Calculated properties

formula & theory & remark & thermochemical onset at 0 K [eV] \\
\hline
the gas-phase dissociative ionization e⁻ + CFBr2 → CFBr⁺ + Br + 2 e⁻ & ωB97M-V//ωB97X-D3(BJ) & not checked against measurements & 11.64 \\